Calculated properties

Crystal  Case  Functional  Remark  Result
HF/H₃O⁺-mediated aqueous Si-O bond scission in Si(OH)₃-OSi(CH₃)₃, modelling a silylated oxide or a low-k film  3 further explicit waters, etchant at 1 mol/L, its parts already together, associative path  LC-ωPBE-D3(BJ)/SMD//B3LYP-D4  this method missed its lab check; the change with temperature is unreliable  log10 of the Eyring rate constant per bond (s⁻¹) at 80 °C and 1 M preassociated etchant 1.0
water-induced Ge–O bond scission in the SiGe-oxide model cluster Ge(OH)₃-OSiH₃ in aqueous media  1 further explicit water, in pure water, associative path  r2SCAN-D4/SMD//B3LYP-D4  this method missed its lab check; the change with temperature is unreliable  decadic logarithm of the Eyring–Polanyi rate per bond in s⁻¹ at 80 °C in neat water 2.2; decadic logarithm of the Eyring–Polanyi rate per bond in s⁻¹ at 160 °C in neat water 2.5
aqueous cleavage of the Si-O bond of SiH(SiH3)2-OH (a cluster model of silicon) by F⁻  3 further explicit waters, etchant at 1 mol/L, associative path  DLPNO-CCSD(T)/CBS//B3LYP-D4 plus ωB97M-V/SMD solvation  this method missed its lab check; the change with temperature is unreliable; rough, as its top isn't a saddle  log10 of the per-bond transition state theory rate in s⁻¹ at 80 °C in 1 M etchant -2.8
Ge–H bond of GeH₂(SiH₃)–H, a SiGe cluster model, cleaved by acid hydrolysis with H₃O⁺ in water  3 further explicit waters, etchant at 1 mol/L, direct path with no adduct  LC-ωPBE-D3(BJ)/SMD//B3LYP-D4  this method missed its lab check; the change with temperature is unreliable; ωB97M-V's barriers for Ge and SiGe are far above those from measured etch rates  log10 of the per-bond transition state theory rate in s⁻¹ at 80 °C in 1 M etchant -11.3; log10 of the per-bond transition state theory rate in s⁻¹ at 160 °C in 1 M etchant -8.4
the aqueous cleavage of the Zr-O bond of Zr(OH)3-OZr(OH)3 (a cluster model of ZrO2) by H3PO4  no further explicit waters, etchant at 1 mol/L, a path on which the metal first binds the new group  ωB97M-V/C-PCM//B3LYP-D4  this method missed its lab check; the change with temperature is unreliable; the metal has fewer neighbors than in many solids, so may react far more easily than its film; the metal may hold too few waters; ωB97M-V's barriers on metals are below measured ones; forms with a further bridge, which can be much lower, were left out  log10 of the per-bond transition state theory rate in s⁻¹ at 80 °C in 1 M etchant 1.2; log10 of the per-bond transition state theory rate in s⁻¹ at 160 °C in 1 M etchant 3.4
OH⁻ attack on a ScF₂(H₂O)-OSc(OH)₂(H₂O) cluster representing Sc₂O₃ with Sc–O bond rupture in aqueous medium  3 further explicit waters, etchant at 1 mol/L, hydrolysis  ωB97M-V/C-PCM//B3LYP-D4  this method missed its lab check; the change with temperature is unreliable; the metal has fewer neighbors than in many solids, so may react far more easily than its film; the metal may hold too few waters; ωB97M-V's barriers on metals are below measured ones; forms with a further bridge, which can be much lower, were left out  log10 of the per-bond transition state theory rate in s⁻¹ at 80 °C in 1 M etchant 6.4
aqueous cleavage of the Si-C bond of SiF3-C≡CH (a cluster model of a low-k film, as made or after a plasma) by acid hydrolysis with H3O⁺  3 further explicit waters, etchant at 1 mol/L, associative path  r2SCAN-D4/SMD//B3LYP-D4  this method missed its lab check; the change with temperature is unreliable; probably too high, as the hydronium must stay beside the bond  log10 of the per-bond transition state theory rate in s⁻¹ at 80 °C in 1 M etchant -4.3; log10 of the per-bond transition state theory rate in s⁻¹ at 160 °C in 1 M etchant -3.0
aqueous hydrolysis of the Si–N bond in the silicon nitride cluster model Si(NH₂)₃–N(SiH₃)₂, assisted by acetic acid  3 further explicit waters, etchant at 1 mol/L, associative path  ωB97M-V/C-PCM//B3LYP-D4  this method missed its lab check; the change with temperature is unreliable; probably overstates the barrier, as another protonated group would leave first; ωB97M-V's Si-N barriers are far below those from measured etch rates  log10 of the per-bond transition state theory rate in s⁻¹ at 80 °C in 1 M etchant 4.1